Computed values

tetragonal Pd4Cu5 intermetallic [#139], (100)-oriented surface, 8.0 Å film by HISS => computed band gap 0.0 eV
monoclinic rubidium cadmium zinc sulfide (Rb2CdZn2S4) [#12], (010)-oriented surface, 3.9 Å film by HSE06 => ionization energy 5.1 eV
hexagonal MnAuCu6 intermetallic [#187], V_Cu[0] (site 1 of 2), 24-atom cell by r²SCAN (remark: not the ground state) => mean outward shift of the defect site's first shell of neighbours -0.018 Å, largest shift of a host atom 0.146 Å
monoclinic copper aluminum indium selenide (Cu3Al2InSe6) [#5] by HSE06+D3(BJ) => mean electron effective mass 0.20 m_e
hexagonal VAu3 intermetallic [#194], (0001)-oriented surface, 4.6 Å film by PBEsol+SOC (remark: not the ground state) => density of states within about 0.2 eV of the Fermi level 1.269 states/eV per atom, largest spin moment on one atom 2.367 μB, largest orbital moment on one atom, in size 0.129 μB
triclinic silica [#1], Nb_Si (site 2 of 4), 5% Nb by r²SCAN => net spin moment of the cell 1 μB
monoclinic La3Ru2Cu4 intermetallic [#12], (010)-oriented surface, 8.4 Å film by PBEsol => density of states within about 0.2 eV of the Fermi level 0.428 states/eV per atom
tetragonal ScRuPtSn intermetallic [#119], Ge_Sn, 1 in 8 by PBEsol => substitution energy 0.2 eV
(100) orthorhombic Cu2SiSe3 surface [#36], 11.5 Å film by r²SCAN => electron affinity 3.7 eV
Ba2AgZn4Al3 [P-4m2] by r²SCAN => lattice constant a 4.647 Å, lattice constant c 10.53 Å
hexagonal Ti4Al3 intermetallic [#176], (0001)-oriented surface, 4.5 Å film by r²SCAN => work function 4.4 eV
monoclinic barium strontium hafnium selenide (BaSr3Hf2Se8) [#6] by BEEF-vdW (remark: doubtful: it includes the strain energy of another functional's geometry) => energy of mixing from Ba2HfSe4 and Sr2HfSe4 in the P21/m structure 9.604 meV/atom
beta-PbO2 [P42/mnm], (110) surface, 10.6 Å film by HSE06 (remark: doubtful: it includes the strain energy of another functional's geometry) => surface energy 0.8 J/m2
Ni4PdAl3 [P4/mmm] by HSE06 => computed band gap 0.0 eV
(010) orthorhombic Pb5S2Se3 surface [#71], 12.1 Å film by HSEsol => computed smallest direct gap 1.617 eV
tetragonal Y2MnPt3Al4 intermetallic [#115], V_Al[0] (site 2 of 3), 30-atom cell by r²SCAN => mean outward shift of the defect site's first shell of neighbours -0.137 Å, largest shift of a host atom 0.143 Å
ZnSiSb2 [I-42d], (110) surface, 8.5 Å film by r²SCAN => electron affinity 4.6 eV
monoclinic tantalum niobium tungsten carbide (Ta2NbW3C6) [#8], V_Ta[0] (site 2 of 2), 24-atom cell by GAM => density of states within about 0.4 eV of the Fermi level 0.470 states/eV per atom
indium chromium sulfide (InCrS3), Sb_S (next to 1 Cr and 2 In) in a sheet, 1 in 12 by HSEsol (remark: doubtful) => work function 5.9 eV
tetragonal Sr2Pt4PdGa3 intermetallic [#115], V_Pt[0] (site 3 of 3), 30-atom cell, from the pure elements by mBEEF (remark: doubtful: it includes the strain energy of another functional's geometry) => formation energy 1.0 eV
tetragonal CaPd2In7 intermetallic [#139], Ca_Pd[0], 30-atom cell by r2SCAN+D3(BJ) => density of states within about 0.4 eV of the Fermi level 0.357 states/eV per atom
WMo6 [I4/mmm], (101) surface, 9.3 Å film by optB88-vdW => density of states within about 0.2 eV of the Fermi level 0.747 states/eV per atom
(11-20) hexagonal BiSF surface [#186], 6.0 Å film by HISS => computed band gap 3.6 eV
TaNbAgS4 [P3m1], sheet, 1 layer by HSE06+D3(BJ) => density of states within about 0.2 eV of the Fermi level 0.286 states/eV per atom